1. wurtzite CdS (space group No. 186), Ru-on-Cd substitution (Ru_Cd): r2SCAN+rVV10 Ru–S nearest-neighbour bond length for charge +1 2.29 Å, Ru dopant offset from the lattice site at q = +1 0.12 Å, Ru–S nearest-neighbour bond length for charge -1 2.39 Å, Ru dopant offset from the lattice site at q = -1 0.02 Å